First-principles data

According to r²SCAN, a platinum substitutional on zirconium in ordered Hf0.5Zr0.5O2 [P-1, No. 2] (ordered phase of the alloy) (remark: this charge state isn't settled) has a Q_Bader(Pt), q = +2 of 1.92 e.

At the r2SCAN on r2SCAN+rVV10 geometries level, the adsorbed product of the step W(CO)5* → W(CO)4* + CO* (earlier: W(CO)6 dissociates at its bond to CO) on pristine aluminum (111) substrate (surface coverage 0.91 nm⁻²) (remark: the product may have lower forms) shows a work function after adsorption of 4.95 eV.

At the rev-vdW-DF2 level, a 4-atom Zn nanocluster on a bare rutile TiO2(110) support (prior to any reaction with the substrate) (remark: the same calculation in r2SCAN+rVV10 missed its lab check; depends on the slab's thickness; the flat form isn't level) shows a heaped or upright form energy, taken relative to the flat-lying form of 0.33 eV.

According to LAK on r2SCAN geometries, an O atom (bonded to 2 In and 2 Zn; 3.17 Å from the defect) at an O vacancy holding one H (charge +1; as H on metal; the missing O was bonded to 2 In and 2 Zn; nearest metals Zn at 1.7 Å, In at 2.0 Å, In at 2.6 Å, Zn at 2.8 Å and Zn at 3.0 Å) in amorphous In-Ga-Zn-O (In:Ga:Zn = 5:1:6) (remark: such values missed their lab check; a learned potential made the glass) has a ¹⁷O C_Q of -1.78 MHz.

At the r²SCAN level, AuSn [P63/mmc] (NiAs-type structure, in shear on (10-10) along [-12-10], other stresses relaxed) shows a shear stress (true) at 21% applied shear strain of 2.77 GPa, a shear stress (true) at 24.5% applied shear strain of 2.92 GPa and a shear stress (true) at 28% applied shear strain of 3.11 GPa.

According to HSE06, tetragonal (P42/nmc) ZrO2 with Ca on 6.25% of the cation sites and Mo on 6.25% of the cation sites (stress-free, one quasi-random Zr28Ca2Mo2O64 cell) (remark: not checked against measurements; the tetragonal cell is distorted, and is tetragonal only on average) has a smallest pseudocubic lattice constant of 5.095 Å, an intermediate pseudocubic lattice constant of 5.128 Å and a largest of the three pseudocubic cell lengths of 5.202 Å.

At the B2GP-PLYP-D3(BJ)//ωB97X-D3(BJ) level, the gas-phase dissociation V(NHMe)4 → V(NHMe)3 + NHMe (remark: not checked against measurements) shows a bond dissociation energy at 0 K of 3.43 eV.

According to PBEsol ΔSCF on r2SCAN geometries, a defect pair of the oxygen self-interstitial and a titanium substitutional on indium in cubic indium oxide (charge -1, on the In site with 6 O at 2.13 to 2.23 Å, atom: Ti with 7 O at 1.81 to 2.61 Å, part of the defect) (remark: such values missed their lab check, which had only other elements) has a Ti 2p BE shift referenced to the titanium-on-indium defect with charge +1 of -1.08 eV.

According to harmonic transition-state theory on r2SCAN+rVV10//rev-vdW-DF2, the reaction (MeCp)* → cyclo[C(CH2)CHCHCHCH]* + H* on Al-terminated D023-ZrAl3(110) (remark: the same calculation in rev-vdW-DF2 missed its lab check on barriers) has a log10 k_f(200 °C) in s⁻¹ of -0.8, a log10 k_f(300 °C) in s⁻¹ of 1.5, a log10 k_f(400 °C) in s⁻¹ of 3.1 and a common logarithm of the rate constant of the back reaction in s⁻¹ per site, at 300 °C and unit coverages of 3.7.

At the r2SCAN-D4/SMD//B3LYP-D4 level, Si-C bond cleavage of the SiF3-CH2NH2 cluster by the HF2⁻ anion in aqueous solution (pristine or plasma-exposed low-k film model) (3 additional explicit water molecules, 1 M etchant, associative mechanism) (remark: this method missed its lab check; the change with temperature is unreliable) shows a log₁₀(k_TST/s⁻¹) per bond (80 °C, [etchant] = 1 M) of -3.2.

According to PBEsol ΔSCF on r2SCAN+rVV10 geometries, a Mo atom (bonded to 4 N) of intact adsorbed Mo(NtBu)2(NMe2)2 on amorphous Al2O3 with 7.2 OH groups/nm² (surface coverage 0.45 nm⁻²) (remark: not checked against measurements; one small patch, and a learned potential made the glass; the surface is metastable, as it has a lower form; at best metastable, as a reacted form is lower; a bond of the surface opens; less sure for a transition metal in a compound) has a core-level Mo 3d5/2 binding-energy shift (relative to Mo bonded to 4 N in gaseous Mo(NtBu)2(NMe2)2) of 0.66 eV.

At the ωB97M-V/SMD//B3LYP-D4 level, the HF2⁻-induced splitting of the Hf–O bond in a water-solvated hafnium silicate cluster (HfF3-OSi(OH)3) (microsolvated by 3 extra waters, 1 mol/L etchant, metal binds the entering ligand first) (remark: this method missed its lab check; the metal has fewer neighbors than in many solids, so may react far more easily than its film; the metal may hold too few waters; ωB97M-V's barriers on metals are below measured ones; forms with a further bridge, which can be much lower, were left out) shows a gas-phase electronic contribution to ΔG‡ at 25 °C of 117.2 kJ/mol, a continuum solvation contribution to the Gibbs energy of activation at 25 °C of -82.2 kJ/mol, a zero-point component ΔE_ZPE of the Gibbs activation energy at 25 °C of -0.2 kJ/mol, a thermal enthalpy contribution to ΔG‡ at 25 °C of -2.6 kJ/mol and an entropic barrier −TΔS‡ at 25 °C of 5.5 kJ/mol.